Formula, Space group, System, Functional, Remark, Result
MoAgCl₆, R3̄, -, BEEF-vdW, -, electronic DOS in a window of about ±0.2 eV centered on the Fermi energy 0.620 states/eV per atom; DOS spin polarization near E_F 99.97 %; largest atomic spin magnetic moment 0.930 μB
PuIr₃B₂, P6/mmm, -, MS-PBEl, -, electronic DOS in a window of about ±0.2 eV centered on the Fermi energy 1.040 states/eV per atom; DOS spin polarization near E_F 89.17 %; largest atomic spin magnetic moment 5.207 μB
cubic SrVO₃, Pm3̄m, +6.75% shear deformation between [110] and [001], DFT-r2SCAN, -, electronic DOS in a window of about ±0.2 eV centered on the Fermi energy 0.293 states/eV per atom; DOS spin polarization near E_F 92.15 %; largest atomic spin magnetic moment 0.881 μB; strain energy 20.32 meV per atom; shearing stress (τ) 8.550 GPa
MnFe₄Pd₂Ni, P4/mmm, +1.2% [100] uniaxial strain, MGGAC, -, electronic DOS in a window of about ±0.2 eV centered on the Fermi energy 0.647 states/eV per atom; DOS spin polarization near E_F -60.44 %; largest atomic spin magnetic moment 3.641 μB
VRh, P4/mmm, -1% [100] uniaxial strain, optB88-vdW, -, electronic DOS in a window of about ±0.2 eV centered on the Fermi energy 1.123 states/eV per atom; average Fermi velocity 4.388 10⁵ m/s; strain energy 1.270 meV per atom; axial stress under uniaxial loading (tensile positive) -3.292 GPa
In2Ga2BAs5, R3m, -1.5% biaxial strain in the (0001) plane, DFT-PBEsol, -, "electronic DOS in a window of about ±0.2 eV centered on the Fermi energy 0.046 states/eV per atom; strain energy 4.550 meV per atom; average in-plane normal stress (+ tensile, − compressive) -2.115 GPa"
TiV2NiSi2, R-3m, -, TM, -, electronic DOS in a window of about ±0.2 eV centered on the Fermi energy 1.001 states/eV per atom
ScPtCo₂, P4/mmm, -, AM05, -, electronic DOS in a window of about ±0.2 eV centered on the Fermi energy 1.205 states/eV per atom; average Fermi velocity 2.087 10⁵ m/s; DOS spin polarization near E_F -89.49 %; largest atomic spin magnetic moment 1.506 μB
AuCu3-type USn₃, -, -, PBEsol+SOC, not the ground state, electronic DOS in a window of about ±0.2 eV centered on the Fermi energy 1.502 states/eV per atom; magnitude of the largest atomic orbital magnetic moment 1.550 μB
Cr₂PtB₂, Immm, in the unit cell of Cr₂NiB₂, vdW-DF-cx, -, electronic DOS in a window of about ±0.2 eV centered on the Fermi energy 0.627 states/eV per atom
Pd₄Cu₃Ge, I4/mmm, +1.2% (001) biaxial strain, r²SCAN-L, -, electronic DOS in a window of about ±0.2 eV centered on the Fermi energy 0.322 states/eV per atom
CoV₂S₆, C2/m, -, r²SCAN+D3(BJ), -, electronic DOS in a window of about ±0.2 eV centered on the Fermi energy 0.638 states/eV per atom
Ag₄PdCu₃, C2/m, -, DFT-r2SCAN, -, electronic DOS in a window of about ±0.2 eV centered on the Fermi energy 0.259 states/eV per atom
MgAu₂In, Fm3̄m, -, DFT-HSE06, -, electronic DOS in a window of about ±0.2 eV centered on the Fermi energy 0.215 states/eV per atom; average Fermi velocity 16.32 10⁵ m/s
Zr₂IrNi₃, R3̄m, -, DFT-PBEsol, -, electronic DOS in a window of about ±0.2 eV centered on the Fermi energy 0.879 states/eV per atom
Ni₅AlSe₂, I4/mmm, "+2.25% (001) biaxial strain, out-of-plane dimension fixed", rev-vdW-DF2, -, "electronic DOS in a window of about ±0.2 eV centered on the Fermi energy 0.605 states/eV per atom; strain energy 6.979 meV per atom; average in-plane normal stress (+ tensile, − compressive) 3.307 GPa"
AgZnBi, Cmcm, -, vdW-DF2, -, electronic DOS in a window of about ±0.2 eV centered on the Fermi energy 0.316 states/eV per atom
ScNi4Zn, F-43m, +0.75% biaxial strain in the (001) plane, DFT-r2SCAN, -, "electronic DOS in a window of about ±0.2 eV centered on the Fermi energy 0.590 states/eV per atom; strain energy 1.086 meV per atom; average in-plane normal stress (+ tensile, − compressive) 1.839 GPa"
SnZrMoSe₆, P3m1, -, optPBE-vdW, -, electronic DOS in a window of about ±0.2 eV centered on the Fermi energy 0.263 states/eV per atom
NiGaO₃, P6₃/mmc, -, SCAN, -, electronic DOS in a window of about ±0.2 eV centered on the Fermi energy 0.253 states/eV per atom; DOS spin polarization near E_F 100 %; largest atomic spin magnetic moment 1.103 μB
In2AlSb3, I4/mmm, -, r²SCAN+D4, -, electronic DOS in a window of about ±0.2 eV centered on the Fermi energy 0.562 states/eV per atom
HfSnSe4, C2/m, on the lattice of HfSnS4, rev-vdW-DF2, doubtful, electronic DOS in a window of about ±0.2 eV centered on the Fermi energy 0.291 states/eV per atom
Pd₅CdSb, P4/mmm, in the unit cell of Pd₅InSb, DFT (LDA), -, electronic DOS in a window of about ±0.2 eV centered on the Fermi energy 0.368 states/eV per atom
Ag₄Al₃, I4mm, -, BEEF-vdW, doubtful, electronic DOS in a window of about ±0.2 eV centered on the Fermi energy 0.424 states/eV per atom